Simulation summary

Crystal & Space group & System & Functional & Result \\
\hline
zirconium cobalt silicide Zr$_{2}$CoSi$_{2}$ & C2/m & uniaxial strain ε = -0.8% along [010] & DFT-PBEsol & DOS within ~0.2 eV of E$_{F}$ 0.708 states/eV per atom; elastic strain energy 0.630 meV atom⁻¹; axial stress under uniaxial loading (tensile positive) -1.486 GPa \\
scandium zinc tin oxide Sc$_{2}$ZnSnO$_{6}$ & R3 & - & DFT-r2SCAN & enthalpy of formation -2.76 eV atom⁻¹ \\
Ba$_{2}$Ag$_{2}$SeTeF$_{2}$ & P4mm & -1.5% equibiaxial strain in (100) & r2SCAN+D3(BJ)-ATM & average volume per atom 23.0 Å³ per atom \\
beryllium osmium germanide BeOsGe & I4mm & - & DFT-PBEsol & theoretical VBM–CBM gap 0.40 eV \\